Simulation summary

crystal & symmetry & method & result \\
\hline
Ba₂CoIr₃O₁₂ & C2/m & r2SCAN+U & Co–O nearest-neighbor distance 1.85 Å; Ir–O nearest-neighbor distance 1.88 Å; Ba–O nearest-neighbor distance 2.83 Å \\
C₁₂H₁₆CoN₂O₆ & C2/c & r2SCAN+rVV10 & H–O nearest-neighbor distance 0.99 Å; H–C nearest-neighbor distance 1.08 Å; C–O nearest-neighbor distance 1.25 Å; N–C nearest-neighbor distance 1.34 Å; Co–O nearest-neighbor distance 2.08 Å \\